Computed values

BN (F-43m), O on N's site next to Si on B's site, charge 0 | DFT (r2SCAN) (remark: such values missed their lab check) | initial-state N 1s core-level binding energy shift relative to the pristine crystal for an atom 2.0 Å from the defect center -0.16 eV | initial-state N 1s core-level shift (CLS) in binding energy vs. pristine bulk, mean over 2 atoms 2.3 Å from the defect centre -0.10 eV | mean N 1s BE shift vs. defect-free bulk in the initial-state approximation (2 atoms 2.6 Å from the defect centre, lower-valued of 2 groups at this distance) -0.08 eV | N 1s BE(defective) − BE(pristine), initial state only, 2-atom mean for the higher-valued of 2 kinds of site at 2.6 Å from the defect centre 0.37 eV | initial-state N 1s core-level binding energy shift relative to the pristine crystal for an atom 2.8 Å from the defect center -0.27 eV | initial-state N 1s core-level shift (CLS) in binding energy vs. pristine bulk, mean over 2 atoms 3.0 Å from the defect centre 0.01 eV